DFT-r2SCAN run on C_i at an asymmetric Σ27 GB in bcc Mo ((1 4̄ 1)/(1̄1 4̄ 5), 35.4°), site no. 21 of 67 in order of increasing energy from a machine-learning potential, 0.79 solutes per nm² (remark: not checked against measurements) finished: segregation energy from its most stable site in bulk Mo (negative if bound) = -1.52 eV